DFT results

crystal, symmetry, method, result
Ca3NbPd12, P4/mmm, r²SCAN, mean Bader effective charge QB of Ca 1.33 e; mean Bader effective charge QB of Nb 1.54 e; mean Bader effective charge QB of Pd -0.46 e
SrCuAu, P-6m2, r²SCAN, mean Bader effective charge QB of Sr 1.41 e; mean Bader effective charge QB of Cu -0.30 e; mean Bader effective charge QB of Au -1.11 e
Mg8PtIn5, I-4m2, r²SCAN, mean Bader effective charge QB of Mg 1.42 e; mean Bader effective charge QB of Pt -3.92 e; mean Bader effective charge QB of In -1.49 e
La4Co2Cu, Cmcm, r²SCAN, mean Bader effective charge QB of La 1.00 e; mean Bader effective charge QB of Co -1.38 e; mean Bader effective charge QB of Cu -1.24 e
Cs3Pb2SnCl9, P-3m1, r2SCAN+rVV10, mean Bader effective charge QB of Cs 0.90 e; mean Bader effective charge QB of Pb 1.30 e; mean Bader effective charge QB of Sn 1.36 e; mean Bader effective charge QB of Cl -0.74 e
Ti2PdAl, Cmmm, r²SCAN, mean Bader effective charge QB of Ti 1.04 e; mean Bader effective charge QB of Pd -1.67 e; mean Bader effective charge QB of Al -0.41 e
Y2GaSi2, C2/m, r²SCAN, mean Bader effective charge QB of Y 1.56 e; mean Bader effective charge QB of Ga -0.75 e; mean Bader effective charge QB of Si -1.18 e
HfVPd14, P4/mmm, r²SCAN, mean Bader effective charge QB of Hf 1.87 e; mean Bader effective charge QB of V 1.31 e; mean Bader effective charge QB of Pd -0.23 e
Ti2Ni9Pd, P4/mmm, r²SCAN, mean Bader effective charge QB of Ti 1.45 e; mean Bader effective charge QB of Ni -0.28 e; mean Bader effective charge QB of Pd -0.39 e
Ba7SiN6, Pbcn, r²SCAN, mean Bader effective charge QB of Ba 1.27 e; mean Bader effective charge QB of Si 3.02 e; mean Bader effective charge QB of N -1.99 e
BaSrInGa, Amm2, r²SCAN, mean Bader effective charge QB of Ba 1.11 e; mean Bader effective charge QB of Sr 1.30 e; mean Bader effective charge QB of In -1.16 e; mean Bader effective charge QB of Ga -1.26 e
CaRuPdSi2, I-4m2, r²SCAN, mean Bader effective charge QB of Ca 1.41 e; mean Bader effective charge QB of Ru -0.88 e; mean Bader effective charge QB of Pd -0.90 e; mean Bader effective charge QB of Si 0.18 e
UI2Cl, Cmcm, r2SCAN+rVV10, mean Bader effective charge QB of U 1.92 e; mean Bader effective charge QB of I -0.60 e; mean Bader effective charge QB of Cl -0.71 e
Pd16SbP5, P-1, r²SCAN, mean Bader effective charge QB of Pd -0.05 e; mean Bader effective charge QB of Sb 0.58 e; mean Bader effective charge QB of P 0.04 e
CsPbTa6Cl18, P-31c, r²SCAN, mean Bader effective charge QB of Cs 0.91 e; mean Bader effective charge QB of Pb 1.37 e; mean Bader effective charge QB of Ta 1.51 e; mean Bader effective charge QB of Cl -0.63 e
Ca4Pd3Pt, P4/mmm, r²SCAN, mean Bader effective charge QB of Ca 1.34 e; mean Bader effective charge QB of Pd -1.25 e; mean Bader effective charge QB of Pt -1.63 e